{"formula": "Ga2AlSb3", "sg": "P63mc", "case": "(10-10) surface, 11.2 Å film", "xc": "TM", "ionization potential (IP) [eV]": 4.6}
{"formula": "monoclinic Sr3Cu2In4(110) surface", "sg": "No. 12", "case": "d_slab = 4.3 Å", "xc": "AM05", "electronic density of states near the Fermi level (within about 0.2 eV) [states/eV per atom]": 0.419}
{"formula": "rhombohedral La2Y3(11-20) surface", "sg": "No. 166", "case": "d_slab = 3.6 Å", "xc": "PBEsol", "remark": "doubtful: the cells may differ in a second way, such as a distortion that only some of them made, so their differences needn't come from the stated change", "γ_surf [J m-2]": 1.1}
{"formula": "NaSbS2", "case": "(001)-oriented film, with a thickness of about 11 Å", "xc": "HSEsol", "electron affinity χ [eV]": 4.1}
{"formula": "orthorhombic LaS2", "case": "oxygen dopant on a sulfur site (site 2 of 3), site fraction 1/32", "xc": "PBEsol", "substitution energy [eV]": -0.8}
{"formula": "CsInF3", "sg": "R-3", "xc": "DD-r2SCANH", "calculated VBM–CBM gap [eV]": 5.5}
{"formula": "hexagonal Ti4NiGaN2", "sg": "No. 187", "case": "cadmium dopant on a gallium site, site fraction 1/4", "xc": "HSE06", "electronic density of states near the Fermi level (within about 0.4 eV) [states/eV per atom]": 0.471}
{"formula": "monoclinic PtPd3Ag2(100) surface", "sg": "No. 11", "case": "d_slab = 7.9 Å", "xc": "r²SCAN", "average distance from each atom to its closest neighbor [Å]": 2.751, "slab thickness between the outermost nuclei [Å]": 6.205, "separation of the closest pair of atoms [Å]": 2.742}
{"formula": "AgGaSTe", "sg": "I212121", "xc": "r²SCAN", "formation energy [eV per atom]": -0.5}
{"formula": "rhombohedral B5SbAs4", "sg": "No. 160", "case": "neutral missing arsenic atom (site 2 of 4), 30-atom cell, μi = μi(pure element)", "xc": "SevenNet-l3i5+D3(BJ) (machine-learned potential)", "E_form [eV]": 3.8}
{"formula": "tetragonal Ti2Ir2In", "sg": "No. 127", "xc": "r²SCAN", "lattice parameter along the a axis [Å]": 7.470, "lattice parameter c [Å]": 2.964}
{"formula": "tetragonal Co5Pt4(110) surface", "sg": "No. 139", "case": "d_slab = 11.1 Å", "xc": "PBEsol+DMFT", "largest long-lived d-shell local moment in the paramagnetic state [Bohr magnetons]": 1.682, "max. d-shell μ_inst [Bohr magnetons]": 1.937, "QP mass enhancement": 3.698}
{"formula": "orthorhombic BeHgZnTe3", "sg": "No. 44", "xc": "PBEsol", "electron effective mass m* [mₑ]": 0.08}
{"formula": "orthorhombic Ni5In(100) surface", "sg": "No. 65", "case": "d_slab = 7.3 Å", "xc": "PBEsol", "electron work function [eV]": 4.8}
{"formula": "tetragonal SrAg6Sn2", "sg": "No. 123", "case": "neutral missing strontium atom, 36-atom cell, μi = μi(pure element)", "xc": "r²SCAN", "remark": "doubtful", "E_form [eV]": 3.4}
{"formula": "orthorhombic RbAu2AsS4", "sg": "No. 23", "xc": "GAM", "remark": "without LO-TO splitting", "highest phonon wavenumber at q = 0 (without LO–TO splitting) [cm^-1]": 394}
{"formula": "La5Ga2", "sg": "C2/c", "case": "(001) surface, 8.7 Å film", "xc": "r2SCAN+D3(BJ)", "electronic density of states near the Fermi level (within about 0.2 eV) [states/eV per atom]": 1.160}
{"formula": "monoclinic CsK3Au2Sb2", "sg": "No. 6", "case": "neutral missing cesium atom, 32-atom cell, μi = μi(pure element)", "xc": "PBEsol+D3", "remark": "doubtful: it includes the strain energy of another functional's geometry", "E_form [eV]": 2.1}
{"formula": "Fe4CoAl2", "sg": "R-3m", "case": "(0001) surface, 5.8 Å film", "xc": "vdW-DF2", "magnetization M [Bohr magnetons per atom]": 1.3}
{"formula": "hexagonal AmCl3(10-10) surface", "sg": "No. 176", "case": "d_slab = 12.7 Å", "xc": "PBEsol", "magnetization M [Bohr magnetons per atom]": 1.5}
{"formula": "hexagonal BaCu2Al(10-10) surface", "sg": "No. 194", "case": "d_slab = 11.1 Å", "xc": "PBEsol", "remark": "doubtful", "electronic density of states near the Fermi level (within about 0.2 eV) [states/eV per atom]": 0.512}
{"formula": "SrMg2PtGa", "case": "(100)-oriented film, roughly 9 Å in thickness, outermost Ga sites occupied by Al", "xc": "HSE06", "electronic density of states near the Fermi level (within about 0.2 eV) [states/eV per atom]": 0.436}
{"formula": "VRh", "sg": "P4/mmm", "case": "Zr substituting for V, 1 in 16", "xc": "LDA", "electronic density of states near the Fermi level (within about 0.4 eV) [states/eV per atom]": 1.093}
{"formula": "Nb4MoSi3", "sg": "C2/c", "case": "W substituting for Mo, 1 in 4", "xc": "r²SCAN", "substitution energy [eV]": 0.2}
{"formula": "NiCu5", "sg": "P-3m1", "case": "(11-20) surface, 3.8 Å film", "xc": "r2SCAN+rVV10", "electron work function [eV]": 4.5}
{"formula": "tetragonal Ti4O5", "sg": "No. 87", "case": "selenium dopant on an oxygen site (5-fold site), site fraction 1/20", "xc": "PBEsol", "electronic density of states near the Fermi level (within about 0.4 eV) [states/eV per atom]": 0.477}
{"formula": "tetragonal Ti2Ag(100) surface", "sg": "No. 139", "case": "d_slab = 5.8 Å", "xc": "LDA", "remark": "doubtful: it includes the strain energy of another functional's geometry", "γ_surf [J m-2]": 2.1}
{"formula": "tetragonal Cs2SnCl4Br2", "sg": "No. 139", "case": "neutral cesium self-interstitial, 36-atom cell, μi = μi(pure element)", "xc": "r2SCAN+D3(BJ)", "remark": "doubtful: it includes the strain energy of another functional's geometry", "E_form [eV]": -0.7}
{"formula": "orthorhombic InAsS3", "sg": "No. 62", "case": "antimony dopant on an arsenic site, site fraction 1/8", "xc": "HSE06+D3(BJ)", "calculated largest energy gap near the Fermi level [eV]": 1.589, "calculated electronic gap between occupied and empty levels [eV]": 1.589}
{"formula": "monoclinic Ge3BiGaTe6", "sg": "No. 8", "xc": "r2SCAN+rVV10", "lattice parameter along the a axis [Å]": 7.184, "length of lattice vector b [Å]": 4.148, "lattice parameter c [Å]": 21.28}
{"formula": "orthorhombic LaPd3Ge", "sg": "No. 74", "xc": "PET-MAD-S 1.6 (machine-learned potential)", "modulus of rigidity (Hill average) [GPa]": 34.75, "E_Hill [GPa]": 94.14, "isotropic Poisson ratio (VRH)": 0.354, "isotropic aggregate VP [km/s]": 4.180, "polycrystalline shear wave velocity [km/s]": 1.985, "θD from the mean sound velocity [K]": 245.0}
{"formula": "hexagonal Ti3Ir2Ge3(10-10) surface", "sg": "No. 189", "case": "d_slab = 6.1 Å", "xc": "r²SCAN", "γ_surf [J m-2]": 2.1}